Computed values

At the PBEsol level, Na2LiAlH6 [Fm-3m, no. 225] (under uniaxial strain of -2% in the [110] direction) shows an E_strained − E_unstrained of 1.014 meV per atom and a uniaxial stress σ (positive in tension) of -1.512 GPa. At the PBE level, AlB2-type ScB2 (under uniaxial strain of -1% in the [1-100] direction) shows a calculated band gap of 0.00 eV. Experimentally, unstrained ScB2 (P6/mmm) has a band gap of 0 eV (a metal, no gap). According to PBE, V6Co16Ge7 [Fm-3m, no. 225] has an atomic volume of 12.1 Å³/atom. According to PBEsol, CuGaSSe [P3m1, no. 156] (under uniaxial strain of -0.75% in the [0001] direction) has a ⟨ε⊥⟩ of 0.236 %. According to r2SCAN+rVV10, Pt2Re2SeTe7 [P3m1, no. 156] has an enthalpy of formation of 0.03 eV atom⁻¹. At the PBEsol level, RuCo3Si4 [R3] shows a total magnetic moment per atom of 0.00 μB per atom. At the GLLB-SC level, Mg2STe [P4/mmm, no. 123] (at 2 gigapascals) (remark: doubtful) shows a hole effective mass (harmonic mean over directions) of 0.420 m_0. At the HSE06@PBE level, ZnPbO2 [P4mm, no. 99] (under uniaxial strain of +1% in the [100] direction) shows a calculated band gap of 2.78 eV. At the PBEsol level, MgCoO2 [R-3m, no. 166] shows an enthalpy of formation of -1.72 eV atom⁻¹. At the TPSS level, cubic CaZrO3 shows an electron effective mass m* of 0.52 m_0. According to HSE06@PBE, Ge3Si3N8 [Pm, no. 6] ((100)-plane biaxial strain: -1.5%) has a calculated smallest direct gap of 5.006 eV. At the BLYP+D3 level, InAlO3 [R3c] (+0.5% biaxial strain in the (11-20) plane) shows a calculated band gap of 2.54 eV. According to PBEsol, In4PSb3 [Cm, no. 8] has an enthalpy of formation of -0.06 eV atom⁻¹. At the PW91 level, PbBi2HfO6 [R3] (on the lattice of PbBi2TiO6) shows a hole effective mass (harmonic mean over directions) of 0.802 m_0. According to EAM (force field), hcp Ru [P63/mmc, no. 194] (at 4 gigapascals) has a softest optical mode frequency at q = 0 (negative if unstable) of 151.6 1/cm. According to PBE, CdCoO3 [P4/mmm, no. 123] (at 8 gigapascals) has an electronic density of states near the Fermi level (within about 0.2 eV) of 0.636 states/eV per atom, a spin polarization around the Fermi energy of -74.73 % and a maximum local spin moment of 1.571 μB.